DFT results

We ran r2SCAN with a full core hole on an O atom (neighbours Zn at 2.03 Å (which has 4 O), In at 2.10 Å (5 O), Zn at 2.10 Å (4 O), In at 2.20 Å (5 O)) in amorphous In-Zn mixed oxide with a molar In-to-Zn ratio of 1:1 (defect-free, quenched sample 7, 1 eV broadening, energy scale calibrated to ZnO's measured peak) (remark: not checked against measurements; a learned potential made the glass) and found that its O K-edge σ_abs at peak 1 of 4 is 0.93 Mb, its cross section at the 2nd of 4 maxima in the O K-edge NEXAFS is 0.84 Mb, its O K-edge XANES peak cross-section (peak 3 of 4) is 0.56 Mb and its O K-edge XAS peak cross-section (peak 4 of 4) is 0.49 Mb. When the O–vacancy pair (V_C–O_C) in cubic diamond (carbon) (charge +1, spin 1/2, about Cs symmetry, nucleus: C with 4 C at 1.54 to 1.57 Å, 4.39 Å from the atom with the most spin, mean of 2 alike) is calculated with HSE06 (remark: may be spin-contaminated), the isotropic ¹³C hyperfine coupling constant is -19.6 MHz, the b(¹³C) (where A∥ = a + 2b) is -3.35 MHz, the net spin within the atom's Voronoi cell is -0.027 electrons, the site-projected net spin of s character (PAW sphere) is -0.003 electrons and the p-projected spin magnetization within the atom's PAW sphere is -0.018 electrons. When Mg-for-Hf substitution in amorphous Hf41Si11N48 (mean over sites) is calculated with RPBE on r2SCAN geometries (remark: not checked against measurements; a learned potential made the glass), the substitutional energy with respect to bulk magnesium and bulk hafnium is 1.24 eV. When a C atom (in C7H9O2Si; bonded to 3 H and O) of the adsorbed product of the step O-SiPh(OMe)2* + H2O → O-SiPh(OH)(OMe)* + MeOH (earlier: SiPh(OMe)3 binds at O-H and loses OMe as MeOH) on amorphous SiO2 surface with OH at an areal density of 4.1 nm⁻² (coverage 0.69 per nm²) is calculated with HSE06 ΔSCF on r2SCAN+rVV10 geometries (remark: not checked against measurements; one small patch, and a learned potential made the glass; the surface is metastable, as it has a lower form; the product may have lower forms), the C 1s CLS relative to the C bound to 3 H and O in gas-phase phenyltrimethoxysilane is 0.34 eV. When diffusion of Mg along the Ru(0001)–TiN(111) coincidence boundary, TiN being Ti-terminated (matched at 16:13 surface cells, rotated by 13.9°, TiN strained by 0.3% and 0.3%) is calculated with RPBE (remark: the same calculation in r2SCAN missed its lab check; an idealized interface), the diffusion barrier of the Mg_RuV_Ru pair along [2-1-10] is 2.19 eV and the diffusion barrier of the Mg_RuV_Ru pair along [01-10] is 2.19 eV. When Co in an interstitial position (Co_i) in indium gallium zinc oxide [R3m, rhombohedral] (in the growth that favours it most, with chemical potentials relative to the elements of 0 eV for Co) is calculated with r2SCAN with HSE06 band edges (remark: a lower state may be missing; not checked against measurements), the E_f(q = +2, EF = E_VBM) is -2.35 eV, the E_f(q = +1, EF = E_VBM) is 0.13 eV and the energy of defect formation with the Fermi level at the gap centre is 0.67 eV. When a Si atom (bonded to 3 O at 1.63 to 1.65 Å and 1 Si at 2.37 Å; 1.4 Å from the defect's centre; 5.6 Å into the amorphous SiO2 from the interface) at an O vacancy (charge 0; 5.7 Å into the amorphous SiO2 from the interface) in a stack of atomistic model 2 of the all-amorphous SiO2-on-InGaZnO4 stack is calculated with PBEsol ΔSCF on HSE06 geometries (remark: atoms' shifts narrowly missed their lab check; one small model of the interface; the frozen core made Si's shifts 12% too large in test molecules), the Si 2p chemical shift relative to the same atom in the absence of the defect is -0.59 eV, the Si 2p chemical shift due to initial-state effects, relative to the same atom in the defect-free system is -0.19 eV and the final-state contribution to the Si 2p core-level shift relative to the same atom without the defect is -0.40 eV. We ran rev-vdW-DF2 on an ordered monolayer of the sulfonic acid C10H5F17O3S (R-SO3H → RSO3* + ½ H2, R = 1H,1H,2H,2H-perfluorodecyl) on pristine Al(111) (3.63 molecules per nm², 1 per cell) (remark: this kind of calculation missed its lab check; such changes were mostly too negative; a thicker slab binds a little more weakly) and found that its work function shift relative to the uncoated surface is 0.73 eV.